| Compound | System | Functional | Remark | Increase in Gibbs energy at 25 °C across the pair of points setting the barrier in ωB97M-V [kJ mol⁻¹] |
|---|---|---|---|---|
| hydrolysis of the Si–O bond in the SiO2 cluster model SiF3-OSiH3 by H2O in aqueous solution | 1 M etchant, no further explicit water, associative path | B3LYP-D4/C-PCM | this method missed its lab check | 116.5 |
| the aqueous cleavage of the Si-O bond of Si(CH3)2-O in the ring Si(CH3)2O(SiH2O)3 (a cluster model of a low-k organosilicate) by water (helped by H3PO4) | 3 further explicit waters, etchant at 1 mol/L, direct path with no adduct | B3LYP-D4/C-PCM | this method missed its lab check | 100.5 |
| water-induced Si–Si bond scission in the Si(OH)3-SiH2SiH3 cluster model of silicon in aqueous solution | associative mechanism, in pure water, 3 extra water molecules treated explicitly | B3LYP-D4/C-PCM | this method missed its lab check | 102.2 |
| the aqueous cleavage of the Al-P bond of AlCl2(H2O)-PH2 (a cluster model of AlP) by water | 3 further explicit waters, in pure water, hydrolysis | B3LYP-D4/C-PCM | this method missed its lab check; the metal has fewer neighbors than in many solids, so may react far more easily than its film; the metal may hold too few waters; ωB97M-V's barriers on metals are below measured ones | 25.9 |
| aqueous cleavage of the Si-P bond of SiH2(OH)-PH2 (a cluster model of phosphorus-doped silicon) by F⁻ with NH4⁺ | associative route in 1 M pre-associated etchant with 3 extra explicit solvent waters | B3LYP-D4/C-PCM | this method missed its lab check | 58.1 |
| Ge–Ge bond-breaking reaction between water and GeH(GeH3)2-GeH3 (a cluster representing germanium) under aqueous conditions with NH3 as the assisting species | 3 additional explicit water molecules, 1 M etchant, direct pathway without adduct formation | B3LYP-D4/C-PCM | this method missed its lab check; ωB97M-V's barriers for Ge and SiGe are far above those from measured etch rates | 140.4 |
| aqueous cleavage of the Si-O bond of Si-OH at a corner of the cube Si8O12, whose other corners bear H (a cluster model of SiO2) by F⁻ | explicit solvation by 3 further H2O, 1 mol dm⁻³ etchant, by an associative mechanism | B3LYP-D4/C-PCM | this method missed its lab check | 108.1 |
| V-O bond breaking by HF2⁻(aq) in V2O5 modeled as a VO(OH)2-OVO(OH)2 cluster | explicit solvation by 3 further H2O, 1 mol dm⁻³ etchant, mechanism in which the metal first coordinates the new ligand | B3LYP-D4/C-PCM | this method missed its lab check; the metal has fewer neighbors than in many solids, so may react far more easily than its film; the metal may hold too few waters; ωB97M-V's barriers on metals are below measured ones; forms with a further bridge, which can be much lower, were left out | 30.9 |